Computed values

Q: What does DFT (PBEsol) give for wurtzite-stannite Cu2CdSiSe4 (uniaxially strained by +2% along [100])?
A: The strain energy is 1.885 meV atom⁻¹ and the uniaxial stress σ (positive in tension) is 1.385 GPa.

Q: What does DFT-LDA give for BaMg2Cu2 [I4/mmm] (+1.5% uniaxial strain along [001]) (remark: doubtful)?
A: The strain energy is 0.459 meV atom⁻¹.

Q: What does r2SCAN meta-GGA give for tetragonal WO3 [P4/ncc] (+3% uniaxial strain along [110], other dimensions held)?
A: The strain energy is 13.68 meV atom⁻¹ and the uniaxial stress σ (positive in tension) is 10.57 GPa.

Q: What does DFT (PBEsol) give for orthorhombic tridymite (SiO2) [C2221, #20] (+2% (100) biaxial strain)?
A: The strain energy is 3.183 meV atom⁻¹ and the mean biaxial stress (tension positive) is 1.673 GPa.